Calculations on a near-interface Si dangling bond with three Si back-bonds at Si2N2O/Si(001) (1.0 Å into the Si from interface 2, total charge 0, reaction: Si-H + H2O → Si-OH + H2) with HSE06 (remark: one path at one site in one model; not checked against measurements) yield an E_a (forward) of 1.24 eV, an E_a,rev of 1.19 eV and a reaction energy ΔE_r (E_FS − E_IS) of 0.04 eV.
Calculations on a Ga dangling bond back-bonded to three N atoms near the interface of Si3N4 on the polar faces of GaN (0.6 Å into the GaN from interface 1, the Ga face, (0001), of GaN against Si3N4, total charge 0, reaction: Ga-H → bare Ga + H on a nearby anion) with RPBE (remark: one path at one site in one model; a route with other bond changes is lower; not checked against measurements) yield an E_a (forward) of 2.31 eV and an E_a,rev of 1.27 eV.
With r2SCAN+rVV10, we obtain for an O vacancy near the interface between amorphous Al2O3 and bixbyite In2O3(001), Al2O3 on top (2.4 Å into the bixbyite In2O3 from interface 1, total charge 0, reaction: the O vacancy + H2 → 2 H on its cations) (remark: one path at one site in one model; not checked against measurements) an E_a (forward) of 0.40 eV.
With HSE06, we obtain for near-interfacial V_O in an amorphous Al2O3/InGa3Zn2O8 bilayer, both layers amorphous (0.4 Å into the amorphous Al2O3 from interface 2, total charge +1, reaction: H in the O vacancy → the vacancy + H on a nearby anion) (remark: one path at one site in one model; not checked against measurements) an E_a (forward) of 1.78 eV.